First-principles data

crystal	space group	system	method	remark	surface energy per unit area [J m⁻²]
RbNaHg₂Br₆	R-3, rhombohedral	(11-20) facet, 3.6 Å thin film	HSE12s+SOC	doubtful: it includes the strain energy of another functional's geometry	0.1
CdGeTeO6	P312	(11-20) surface, 7.6 Å film	mBEEF	doubtful: it includes the strain energy of another functional's geometry	1.3
Cd₄HgSeTe₄	Cm, monoclinic	(010) facet, 9.1 Å thin film	PBEsol	-	0.2
AgAt	F-43m	(110) surface, 9.4 Å film	optB86b-vdW	doubtful: it includes the strain energy of another functional's geometry	0.2
CaRuSn	P4/nmm, tetragonal	(100) facet, 11.3 Å thin film	HSE06	doubtful: it includes the strain energy of another functional's geometry	1.3
hcp elemental barium	-	(0001) facet, 3.6 Å thin film	MACE-MPA-0 (machine-learned potential)	-	0.3
ZrNbSb	I4/mmm, tetragonal	(001) facet, 7.4 Å thin film	r2SCAN	-	1.0
SrMgPd2	R-3m	(11-20) surface, 9.0 Å film	LDA	doubtful: it includes the strain energy of another functional's geometry	1.0
Au₅Ag₂	C2/c, monoclinic	(001) facet, 3.7 Å thin film	r2SCAN	-	1.1
FePd₈	I4/mmm, tetragonal	(100) facet, 8.2 Å thin film	r2SCAN	-	1.9
SnSi₃CGe₃	Amm2, orthorhombic	(010) facet, 20.6 Å thin film	r2SCAN	doubtful: it includes the strain energy of another functional's geometry	0.4
CoCrP₂	P2₁/m, monoclinic	(001) facet, 5.8 Å thin film	HSE06	doubtful: it includes the strain energy of another functional's geometry	0.9